Simulation summary

- Co3Ni3Pt8 (001) (space group C2/m, No. 12): r2SCAN (remark: on (001), next to Pt) r²SCAN barrier height E_b for dissociative chemisorption of gaseous O2 0.89 eV, r2SCAN transition-state energy for O2 dissociation 0.89 eV, adsorption energy ΔE_ads of O2 dissociated into neighboring fragments, calculated with r2SCAN 0.74 eV
- Nb2ReRuAu2 (space group Pmma), (001) surface: r2SCAN (remark: on (001), next to Au) r²SCAN barrier height E_b for dissociative chemisorption of gaseous O2 1.69 eV, r2SCAN transition-state energy for O2 dissociation 1.69 eV, adsorption energy ΔE_ads of O2 dissociated into neighboring fragments, calculated with r2SCAN 1.29 eV